Formula, Space group, Case, Method, Remark, Result
bimolecular gas-phase addition step HBr + RuOF4 → Ru(OH)BrF4, -, -, transition-state theory with Eckart tunneling on PBE0-D3(BJ)//ωB97X-D3(BJ), "not checked against measurements; spin-contaminated; part of the path wasn't followed, so the barrier may be higher; needs a change of spin, so may be far slower; another path, which needs no crossing of spins, may set the rate; a far lower saddle may exist; may be far slower at low pressure", "log10 of the rate constant in cm³ molecule⁻¹ s⁻¹ (100 °C, triplet path, high-pressure limit) -25.2; log10 of the rate constant in cm³ molecule⁻¹ s⁻¹ (200 °C, triplet path, high-pressure limit) -22.5; log10 of the rate constant in cm³ molecule⁻¹ s⁻¹ (300 °C, triplet path, high-pressure limit) -20.6; log10 of the rate constant in cm³ molecule⁻¹ s⁻¹ (400 °C, triplet path, high-pressure limit) -19.2"
IrO2, "P4_2/mnm, tetragonal", "silicon diffusion by exchange with a vacancy, substitutional on the Ir site, paired with V_Ir", r²SCAN, not checked against measurements; activation energies built on it missed their lab check, migration barrier (in all three dimensions) 4.34 eV; top of the highest hop in which the guest moves (above the lowest guest-vacancy pair) 2.62 eV
a-HfO2 functionalized with OH at 6.7 groups/nm², -, "Al atom (in C6H19AlN3; bonded to 3 N, and to O of the surface) of reacted Al(NMe2)3 (turned into C6H19AlN3 (with H from the slab, on Hf and O)), coverage 0.84 × 10¹⁴ cm⁻²", r2SCAN ΔSCF on r2SCAN+rVV10 geometries, "its lab check passed, but had no case like this; one small patch, and a learned potential made the glass; its calibration, in a metal, may not carry over; other products may be lower", "core-level Al 2p3/2 binding energy (from the vacuum level of the adsorbate-free surface, calibrated to one measured line) 78.72 eV"
SiO2, P41212, "α-cristobalite structure, in shear on (010) along [100], other stresses relaxed", GGA-PBEsol, past the first instability in r2SCAN, true shear stress (at 54.2% shear strain) 15.3 GPa; true shear stress (at 55.1% shear strain) 15.4 GPa; true shear stress (at 56% shear strain) 15.5 GPa; true shear stress (at 56.9% shear strain) 14.9 GPa; true shear stress (at 57.8% shear strain) 11.2 GPa; true shear stress (at 59.5% shear strain) 10.1 GPa
an O vacancy near the interface of amorphous HfO2 on amorphous Al2O3, -, "5.0 Å into the amorphous Al2O3 from interface 1, total charge +2, reaction: H in the O vacancy + H on a nearby anion → the vacancy + H2", HSE, one path at one site in one model; the vacancy has moved by the end; not checked against measurements, reverse barrier 0.31 eV; reaction energy (final less initial state) 0.95 eV
am-In2O3, -, "H atom (of a hydroxyl; nearest O at 0.971 and 2.04 Å; its O has In at 2.24 Å (which has 5 O), In at 2.33 Å (6 O), In at 2.34 Å (6 O)) at interstitial H (charge -1; as a hydroxyl; nearest metals In at 2.5 Å, In at 2.6 Å, In at 2.6 Å, In at 2.7 Å and In at 3.0 Å)", LAK on r2SCAN geometries, "such values missed their lab check, which had only other elements; a learned potential made the glass; it may ionize in a larger cell; metals trap two of the electrons, and in HSE06 such forms are almost never as stable as charge +1; includes a lasting rearrangement of the glass", quadrupole coupling C_Q of ²H 0.283 MHz; field-gradient asymmetry η 0.03
bare β-Ga2O3(010), -, "Si atom (in H8NSi3; bonded to 3 H and N; Si-N 1.84 Å) of reacted trisilylamine (split into H8NSi3 (on Ga and O) and H (on Ga)), coverage 0.73 per nm²", r2SCAN+rVV10, "the surface is metastable, as it has a lower form; other products may be lower", shortest bond length Si-H 1.47 Å; longest bond length Si-H 1.49 Å; height above the adsorbate-free surface's top heavy atom 2.7 Å
amorphous In-Ga-Zn-O (In:Ga:Zn = 1:1:4), -, "In atom (bonded to 5 O at 2.10 to 2.24 Å), quenched, defect-free, sample ID 6", r²SCAN, "such values missed their lab check, which had only other elements; a learned potential made the glass", quadrupole coupling C_Q of ¹¹⁵In -101 MHz; field-gradient asymmetry η 0.78